Calculated properties

NbMoRuCo (F-43m, no. 216) (uniaxial strain ε = +1.2% along [111]) was studied in DFT-PBEsol, where its lattice constant a equals 6.083 Å, its ρ equals 10.30 g/cm³, its mean NN distance equals 2.601 Å, its shortest center-to-vertex distance in the Mo coordination polyhedron equals 2.598 Å, its longest Mo bond length in the first coordination shell equals 2.745 Å and its average Poisson strain equals -0.497 %.
Sr2AgMg (P21/m, no. 11) was studied in DFT-PBEsol, where its volume per atom equals 33.9 A^3/atom.
Within DFT-r2SCAN, ScSnO (P4/nmm) is found to have a volume per atom of 17.5 A^3/atom.
Au3Ni4In2 (C2/m, no. 12) (biaxial ε∥ = -1%, (001) plane) was studied in HSE03+SOC, where its calculated bandgap equals 0.00 eV.
Pd5AuSn3 (P63/mcm) (at 2.5 GPa) was studied in DFT-HSE06, where its density of electronic states g(E) within roughly 0.4 eV on either side of the Fermi level equals 0.248 states/eV per atom.
Within DFT-HSE06, Ba2AgSbO6 (I4/m, no. 87) (uniaxial strain ε = +1.2% along [001]) is found to have a volume per atom of 14.6 A^3/atom.
HgGa2SSe3 (P1, no. 1) was studied in TASK, where its hole eff. mass (directional harmonic avg.) equals 0.434 m0.
Within TASK, HfVF6 (Fm-3m, no. 225) is found to have a net magnetic moment μ of 0.38 μB per atom.